Q: What does harmonic transition-state theory on rev-vdW-DF2 give for the dissociation of adsorbed AlF2 into adsorbed AlF and F on Mo(321) (remark: this method missed its lab check on barriers)?
A: The log10 of the forward rate constant in s⁻¹ (200 °C) is 11.4, the log10 of the forward rate constant in s⁻¹ (300 °C) is 11.6, the log10 of the forward rate constant in s⁻¹ (400 °C) is 11.7 and the log10 of the backward rate constant in s⁻¹ (300 °C, per site at unit coverages) is 8.9.

Q: What does harmonic transition-state theory on rev-vdW-DF2 give for the surface reaction NH3(ads) + F(ads) → NH2(ads) + HF(ads) on Al/Co-terminated CoAl(110) (remark: this method missed its lab check on barriers; a lower minimum lies just before the saddle)?
A: The log10 of the forward rate constant in s⁻¹ (200 °C, per site at unit coverages) is 1.6, the log10 of the forward rate constant in s⁻¹ (300 °C, per site at unit coverages) is 3.4 and the log10 of the forward rate constant in s⁻¹ (400 °C, per site at unit coverages) is 4.7.

Task: estimate the harmonic transition-state theory on rev-vdW-DF2 result for the reaction Rh(acac)2* → Rh(CH3C(O)CHC(CH2)O)(acac)* + H* on Si-terminated MnP-type RhSi(011) (axes b < a < c) (acac: acetylacetonate) (remark: this method missed its lab check on barriers).
Answer: log10 of the forward rate constant in s⁻¹ (200 °C) 5.8, log10 of the forward rate constant in s⁻¹ (300 °C) 6.8, log10 of the forward rate constant in s⁻¹ (400 °C) 7.6 and log10 of the backward rate constant in s⁻¹ (300 °C, per site at unit coverages) 10.3

Q: What does harmonic transition-state theory on RPBE//rev-vdW-DF2 give for the reaction Al(CH3)2ClF(a) → Al(CH3)2Cl(a) + F(a) on Al-terminated γ-TiAl(110)?
A: The log10 of the forward rate constant in s⁻¹ (200 °C) is -0.1, the log10 of the forward rate constant in s⁻¹ (300 °C) is 2.3, the log10 of the forward rate constant in s⁻¹ (400 °C) is 4.0 and the log10 of the backward rate constant in s⁻¹ (300 °C, per site at unit coverages) is 8.7.

Q: What does harmonic transition-state theory on RPBE//rev-vdW-DF2 give for dissociation of adsorbed CH3CC into CH2CC* and H* on Si-terminated TaSi2(10-12)?
A: The log10 of the forward rate constant in s⁻¹ (200 °C) is -1.9, the log10 of the forward rate constant in s⁻¹ (300 °C) is 0.7, the log10 of the forward rate constant in s⁻¹ (400 °C) is 2.5 and the log10 of the backward rate constant in s⁻¹ (300 °C, per site at unit coverages) is 6.9.

Q: What does harmonic transition-state theory on r2SCAN+rVV10//rev-vdW-DF2 give for SiH3N(CH3)2* → N(CH3)2* + SiH3* on the Si-terminated (10-11) surface of hexagonal MoSi2 (remark: the same calculation in rev-vdW-DF2 missed its lab check on barriers)?
A: The log10 of the forward rate constant in s⁻¹ (200 °C) is 7.9, the log10 of the forward rate constant in s⁻¹ (300 °C) is 8.6, the log10 of the forward rate constant in s⁻¹ (400 °C) is 9.1, the log10 of the backward rate constant in s⁻¹ (300 °C, per site at unit coverages) is -0.9 and the log10 of the reaction probability per collision from the gas (300 °C) is -2.9.

Q: What does harmonic transition-state theory on RPBE//rev-vdW-DF2 give for the reaction Ir(Cp)* + H* → Ir* + CpH* on Ir(111) (remark: the saddle is only one stage's, and another may be higher; DFT didn't follow the whole path)?
A: The log10 of the forward rate constant in s⁻¹ (200 °C, per site at unit coverages) is -18.3, the log10 of the forward rate constant in s⁻¹ (300 °C, per site at unit coverages) is -13.1, the log10 of the forward rate constant in s⁻¹ (400 °C, per site at unit coverages) is -9.4 and the log10 of the backward rate constant in s⁻¹ (300 °C, per site at unit coverages) is 3.2.

Q: What does harmonic transition-state theory on RPBE//rev-vdW-DF2 give for the reaction Ru(C6H6)(chd)* → Ru(cyclo[CH2CHCHCHCHCH])(C6H6)* + H* on Ru(0001) (chd: 1,3-cyclohexadiene) (remark: the reactant is unbound in this method, so this means little)?
A: The log10 of the forward rate constant in s⁻¹ (200 °C) is 3.8, the log10 of the forward rate constant in s⁻¹ (300 °C) is 5.3 and the log10 of the forward rate constant in s⁻¹ (400 °C) is 6.4.

Task: estimate the harmonic transition-state theory on rev-vdW-DF2 result for the reaction SiH3Cl* → SiH3* + Cl* on Si-terminated C54-TiSi2(111) precovered with 8.8 Si per nm² (1.36 nm² cell) (remark: this method missed its lab check on clean surfaces' barriers).
Answer: log10 of the forward rate constant in s⁻¹ (200 °C) 5.2, log10 of the forward rate constant in s⁻¹ (300 °C) 6.2, log10 of the forward rate constant in s⁻¹ (400 °C) 7.0, log10 of the backward rate constant in s⁻¹ (300 °C, per site at unit coverages) 2.4 and log10 of the reaction probability per collision from the gas (300 °C) -6.2

Task: estimate the harmonic transition-state theory on rev-vdW-DF2 result for the reaction Al(Me-amd)(CH3)* → Al(CH3)* + Me-amd* on Rh(111) (Me-amd: N,N'-dimethylacetamidinate) (remark: this method missed its lab check on barriers).
Answer: log10 of the forward rate constant in s⁻¹ (200 °C) 8.9, log10 of the forward rate constant in s⁻¹ (300 °C) 9.7, log10 of the forward rate constant in s⁻¹ (400 °C) 10.4 and log10 of the backward rate constant in s⁻¹ (300 °C, per site at unit coverages) 10.6

Task: estimate the harmonic transition-state theory on RPBE//rev-vdW-DF2 result for the reaction CCCCC* → CCC* + C2* on Al/Ni-terminated NiAl(110).
Answer: log10 of the forward rate constant in s⁻¹ (200 °C) -2.9, log10 of the forward rate constant in s⁻¹ (300 °C) -0.3, log10 of the forward rate constant in s⁻¹ (400 °C) 1.5 and log10 of the backward rate constant in s⁻¹ (300 °C, per site at unit coverages) 3.5

Task: estimate the harmonic transition-state theory on r2SCAN+rVV10//rev-vdW-DF2 result for scission of surface-bound CHNCH into surface-bound HCN and CH on the Al/Ir termination of IrAl(110) (remark: the same calculation in rev-vdW-DF2 missed its lab check on barriers).
Answer: log10 of the forward rate constant in s⁻¹ (200 °C) -2.0, log10 of the forward rate constant in s⁻¹ (300 °C) 0.6, log10 of the forward rate constant in s⁻¹ (400 °C) 2.5 and log10 of the backward rate constant in s⁻¹ (300 °C, per site at unit coverages) 1.8

Task: estimate the harmonic transition-state theory on rev-vdW-DF2 result for surface decomposition of CH2CC* to CHCC* + H* on the Al termination of θ-CuAl2(001) (remark: this method missed its lab check on barriers; the surface itself rearranges).
Answer: log10 of the forward rate constant in s⁻¹ (200 °C) -1.1, log10 of the forward rate constant in s⁻¹ (300 °C) 1.5, log10 of the forward rate constant in s⁻¹ (400 °C) 3.4 and log10 of the backward rate constant in s⁻¹ (300 °C, per site at unit coverages) 5.5

Q: What does harmonic transition-state theory on rev-vdW-DF2 give for CH2OH* → CH2* + OH* on Co(0001) (remark: this method missed its lab check on barriers)?
A: The log10 of the forward rate constant in s⁻¹ (200 °C) is 8.3, the log10 of the forward rate constant in s⁻¹ (300 °C) is 9.2, the log10 of the forward rate constant in s⁻¹ (400 °C) is 9.8 and the log10 of the backward rate constant in s⁻¹ (300 °C, per site at unit coverages) is 0.5.

Task: estimate the harmonic transition-state theory on r2SCAN+rVV10//rev-vdW-DF2 result for H transfer from adsorbed cyclo[CH2CH2CHCHCH2CHCHCH] to the Si-terminated PtSi(011) surface (indexed with b < a < c) to form adsorbed cyclo[CH2CHCHCHCH2CHCHCH] (remark: the same calculation in rev-vdW-DF2 missed its lab check on barriers; the surface itself rearranges).
Answer: log10 of the forward rate constant in s⁻¹ (200 °C) 5.9, log10 of the forward rate constant in s⁻¹ (300 °C) 7.4 and log10 of the forward rate constant in s⁻¹ (400 °C) 8.4

Q: What does harmonic transition-state theory on r2SCAN+rVV10//rev-vdW-DF2 give for the reaction CHCHCHCHCHC* → CHCCHCHCHC* + H* on Ru/Si-terminated CsCl-type RuSi(110) (remark: the same calculation in rev-vdW-DF2 missed its lab check on barriers; the barrier may be too low, as DFT didn't follow the whole path)?
A: The log10 of the forward rate constant in s⁻¹ (200 °C) is 3.8, the log10 of the forward rate constant in s⁻¹ (300 °C) is 5.5, the log10 of the forward rate constant in s⁻¹ (400 °C) is 6.7 and the log10 of the backward rate constant in s⁻¹ (300 °C, per site at unit coverages) is 5.6.